r2SCAN+U gives MgMnInO4 in P4_122, No. 91 (at 600 K) a frequency at 50% cumulative lattice thermal conductivity of 65 cm-1 and a frequency at 90% cumulative lattice thermal conductivity of 179 cm-1.